Calculated properties

bismuth telluride [Fmm2] was studied in HSE06 + SOC, where its intrinsic carrier concentration n_i at room temperature equals 5.2e+17 cm^-3, its intrinsic carrier concentration n_i at T = 600 K equals 8.7e+18 cm^-3 and its intrinsic carrier concentration n_i at T = 900 K equals 2.8e+19 cm^-3. RbBS2 [R-3c] was studied in HSE06, where its ε_inf equals 3.25, its refr. index equals 1.80, its optical birefringence equals 0.319, its optical reflectivity at photon energies below E_g equals 0.082 and its electronic polarizability α_e equals 10.8 Å³ per formula unit.